First-principles data

WC predicts that the (10-10) face of AuCuSn2 (No. 164) (film thickness 11.0 Å) has a work function Φ of 4.3 eV.
DFT-LDA predicts that ZrGe2O6 (C222) (remark: doubtful: it includes the strain energy of another functional's geometry) has a ΔHf of -2.4 eV/atom.
PW91 gives VFe2Co (No. 123) (remark: doubtful) a near-Fermi-level density of states (DOS, window half-width ≈ 0.2 eV) of 0.994 states/eV per atom, a Fermi velocity averaged over the Fermi surface of 2.287 10⁵ m/s, a degree of spin polarisation around EF of -54.29 % and a largest local spin magnetic moment μ_spin of 1.982 μ_B.
GGA-PBE predicts that the (100) surface of Cu2ZnPbS4 (I-4) (11.1 Å film) has a surface energy γ of 0.5 J/m2.
DFT-LDA gives the (110) surface of zinc-blende InSb (F-43m) (4.7 Å film) a calculated E_gap of 1.0 eV. In experiments on bulk InSb (cubic, F-43m), the band gap is 0.18 eV (300 K).
DFT-LDA gives a 2D slab of BiSbTe3 (No. 12) (2-layer slab) a calculated lowest direct band-gap energy E_dir of 0.454 eV.
GGA-PBE gives the (11-20) face of InGaAlP3 (No. 156) (film thickness 5.9 Å) an ionization potential (IP) of 5.4 eV.
GGA-PBE predicts that the (0001) face of quartz-type GeO2 (film thickness 7.6 Å) (remark: doubtful: it includes the strain energy of another functional's geometry) has a surface energy γ of 0.9 J/m2.
r²SCAN gives Sn-site Ga in kesterite-type Cu2NiSnSe4 (site fraction 1/4) a substitutional energy of -0.6 eV.
r²SCAN gives F substituting for O in thenardite (Na2SO4) (Fddd) (1 in 16) an a-axis lattice constant of 6.005 Å, a length of lattice vector b of 9.850 Å, a c-axis length of 12.19 Å, a mean separation between the doped site and its nearest neighbour (NN) of 2.150 Å and a change in average atomic volume of 3.016 %.
GGA-PBEsol gives Zn-site Li in Zn2GaAl3O8 (No. 166) (site fraction 1/4) a substitutional energy of 1.1 eV.
WC predicts that Ti2AlN MAX phase has a near-Fermi-level density of states (DOS, window half-width ≈ 0.4 eV) of 0.443 states/eV per atom.